Computed values

| Formula | Case | Method | Remark | Result |
|---|---|---|---|---|
| OH/NH-covered β-Si₃N₄(0001), with 6.0 OH nm⁻² and 6.0 NH nm⁻² | reaction OH* + BuSH → SBu* + H2O (BuSH = butanethiol), 1.50 nm² supercell, gas pressure 10 Pa | transition-state theory on rev-vdW-DF2//r2SCAN+rVV10 | not checked against measurements; the slab has a lower form | Arrhenius desorption energy E_des of the gaseous product, T = 250 °C 0.34 eV; log10 of the desorption rate constant of the gaseous product in s⁻¹ at 250 °C 12.8 |
| methylated amorphous SiO2 (a model of SiOCH), with 2.8 Si-CH3 and 1.4 OH per nm² | reaction Ru(tmm)(CO)3 → Ru(tmm)(CO)2* + CO (Ru(tmm)(CO)3 = tricarbonyl(trimethylenemethane)ruthenium) at a full inhibitor layer of acetic acid (bound by AcOH + OH* → C2H3O2* + H2O; 0.7 per nm²), 1.45 nm² cell, gas at 10 Pa | transition-state theory on HSE06-D3(BJ)//r2SCAN+rVV10 | not checked against measurements; one patch of a glass that a learned potential made; the slab may have a lower form; with estimated vibrations | Arrhenius desorption energy E_des of the gaseous product, T = 250 °C 0.14 eV; log10 of the desorption rate constant of the gaseous product in s⁻¹ at 250 °C 12.7 |
| bare amorphous HfO2 | reaction [C6H5N]H* + MoCl5 → [C6H5N]MoCl4* + HCl at a full inhibitor layer of aniline (bound by aniline → C6H6N* + H*; 1.7 per nm²), less one molecule per cell,, 1.19 nm² cell, gas at 10 Pa | transition-state theory on HSE06-D3(BJ)//r2SCAN+rVV10 | not checked against measurements; an upper limit; one patch of a glass that a learned potential made; other bonds change too; the reference layer relaxed to a lower form; with estimated vibrations | Arrhenius desorption energy E_des of the gaseous product, T = 400 °C 0.90 eV; log10 of the desorption rate constant of the gaseous product in s⁻¹ at 400 °C 7.7 |
| amorphous Al2O3 with 7.2 OH per nm² | reaction O-H* + Mo(MeCp)(CO)2(NO) → O-Mo(CO)2(NO)* + MeCpH (Mo(MeCp)(CO)2(NO) = dicarbonyl(methylcyclopentadienyl)(nitrosyl)molybdenum), 1.11 nm² cell, gas at 10 Pa | transition-state theory on ωB97M-V//r2SCAN+rVV10 | not checked against measurements; one patch of a glass that a learned potential made; the slab has a lower form; with estimated vibrations | Arrhenius desorption energy E_des of the gaseous product, T = 250 °C 0.80 eV; log10 of the desorption rate constant of the gaseous product in s⁻¹ at 250 °C 10.0 |